{"formula": "BaLaO₆I", "sg": "P312", "xc": "LC-ωPBE", "calculated band gap Eg [eV]": 9.22}
{"formula": "KNa₂AgO₂", "sg": "I4/mmm", "xc": "MS0", "calculated band gap Eg [eV]": 2.27}
{"formula": "Nb₆WSi", "sg": "Pm3̄", "xc": "HSE06 hybrid DFT", "calculated band gap Eg [eV]": 0.00}
{"formula": "Sr4N2FI", "sg": "R-3m", "case": "on the lattice of Sr4N2FBr", "xc": "HSE06 hybrid DFT", "calculated band gap Eg [eV]": 2.80}
{"formula": "BaVF₆", "sg": "R3̄m", "xc": "DFT-LDA", "calculated band gap Eg [eV]": 0.00}
{"formula": "Zn3Ga2Se6", "sg": "R3", "case": "+1% biaxial strain in the (10-10) plane", "xc": "HSE06 hybrid DFT", "calculated band gap Eg [eV]": 2.21}
{"formula": "ordered In₀.₂Ga₀.₄Al₀.₄P", "sg": "C222", "xc": "M06-HF", "calculated band gap Eg [eV]": 5.95}
{"formula": "Al₃BiTe₂", "sg": "I4/mmm", "xc": "GGA-PBEsol", "calculated band gap Eg [eV]": 0.00}